Calculated properties

Q: What does PBEsol give for Pt5Ge2 (C2/c)?
A: The elastic Debye temperature is 236.2 K.

Q: What does vdW-DF2 give for the neutral H_i defect in Na2SrPbCl6 (R3) (40-atom cell)?
A: The net spin moment of the cell is 1 μB and the largest spin moment on one atom is 0.315 μB.